At the PET-OMat-S+D3(BJ) (machine-learned potential) level, a Sc<sub>4</sub>YN<sub>5</sub>(100) slab (#12) (slab thickness = 14.1 Å) shows a surface energy of 3.33 J/m².

At the r²SCAN level, a W<sub>2</sub>GeSi(11-20) slab (#187) (slab thickness = 9.4 Å) shows a surface energy of 2.27 J/m².

At the PBE level, a zincblende MgTe(110) slab (slab thickness = 20.7 Å) shows a surface energy of 0.32 J/m².

According to PBE, an alpha-MoSi<sub>2</sub>(001) slab (slab thickness = 15.6 Å) (remark: doubtful: it includes the strain energy of another functional's geometry) has a surface energy of 2.33 J/m².

At the SevenNet-l3i5 (machine-learned potential) level, a ZrHfO<sub>4</sub>(010) slab (#7) (slab thickness = 10.5 Å) (remark: doubtful: the cells may differ in a second way, such as a distortion that only some of them made, so their differences needn't come from the stated change) shows a surface energy of 0.99 J/m².

At the SevenNet-l3i5 (machine-learned potential) level, an AlInO<sub>3</sub>(11-20) slab (#161) (slab thickness = 10.3 Å) shows a surface energy of 1.19 J/m².

According to PET-OMAD-S (machine-learned potential), the (11-20) surface of Ni2Ge (P63/mmc) (6.0 Å film) has a surface energy of 1.45 J/m².

According to MEAM (force field), the (100) surface of CoCu (C2/m) (16.4 Å film) has a surface energy of 1.41 J/m².

At the PBEsol level, a tetragonal Al<sub>3</sub>Zr(100) slab (slab thickness = 4.0 Å) shows a surface energy of 1.87 J/m².

According to PBEsol, a NiCo<sub>2</sub>Si<sub>6</sub>(100) slab (#139) (slab thickness = 5.6 Å) (remark: doubtful: the cells may differ in a second way, such as a distortion that only some of them made, so their differences needn't come from the stated change) has a surface energy of 1.88 J/m².

At the PET-OMAD-S+D3(BJ) (machine-learned potential) level, a wurtzite InAs(10-10) slab (#186) (slab thickness = 14.9 Å) shows a surface energy of 0.71 J/m². When InAs (F-43m) is measured, the surface energy is 0.43 J/m² (single crystal, (110) face, indentation).

At the PBEsol level, a HfSiC<sub>2</sub>(11-20) slab (#156) (slab thickness = 10.1 Å) shows a surface energy of 1.46 J/m².